| crystal | space group | functional | result |
|---|---|---|---|
| TeF4 | C2/c | r2SCAN+rVV10 | mh* along c 1.0 m0; hole effective mass along a* 21 m0 |
| trigonal Y₂H₂TeSe | P3̄m1 | r²SCAN | hole effective mass mh* in the (001) plane 0.64 m0; mh* along c 3.1 m0 |
| monoclinic KSrGeCl₅ | C2/c | r2SCAN+rVV10 | m* of holes at 6° from the normal to (100) 1.1 m0; hole effective mass mh* at 6° from [001] 7.0 m0; hole eff. mass (b direction) 11 m0 |
| orthorhombic Cs₂Li₃AlO₄ | Ibam | r²SCAN | hole eff. mass (b direction) 2.3 m0; hole mass along the a-axis 5.3 m0; mh* along c 28 m0 |